tetragonal Zn₂Ni₅Sb [I4/mmm] by r²SCAN -> volume 12.1 Å³/atom
cubic Nb₃Ti [Fm3̄m] by r²SCAN -> volume 17.8 Å³/atom
Sc2AgS [Cmcm] by r²SCAN -> volume 19.3 Å³/atom
Ba2Cu3ZnF14 [C2/c] by r²SCAN -> volume 12.7 Å³/atom
triclinic C₁₀H₄O₄Pb [P1̄] by r2SCAN+rVV10 -> volume 11.5 Å³/atom
monoclinic Sr₃B₂Se₆ [C2/c] by r2SCAN+rVV10 -> volume 26.1 Å³/atom
CaHf2F11 [Ibam] by r²SCAN -> volume 14.9 Å³/atom
tetragonal PtRb₂I₂Br₄ [I4/mmm] by r2SCAN+rVV10 -> volume 33.7 Å³/atom